Simulation summary

LuSc(BO3)2 (R-3, rhombohedral); r2SCAN meta-GGA; average Bader charge of Lu: 2.30 e; average Bader charge of Sc: 2.19 e; average Bader charge of B: 2.42 e; average Bader charge of O: -1.55 e
Zr2TaFe (P4mm, tetragonal); r2SCAN meta-GGA; formation energy: 0.0 eV/atom
K6Na3GaP4 (P6_3/mmc, hexagonal); r2SCAN+rVV10 shifted to the HSE06 gap; theoretical absorption threshold measured from the band-gap energy: 0.17 eV; absorption threshold for vertical transitions at α = 10 μm⁻¹: 2.57 eV; linear absorption coefficient (direct transitions, 589 nm): 3.6 per μm; ideal solar conversion efficiency of a 0.5 micron thick PV cell without phonon-assisted absorption: 22.7 %
ScMgAg (I4mm, tetragonal); r2SCAN meta-GGA; absorption cross section per unit volume of a small sphere in water from 400 to 700 nm: 25 μm²/μm³; absorption cross section per unit volume of a small sphere in water from 700 to 1350 nm: 6.9 μm²/μm³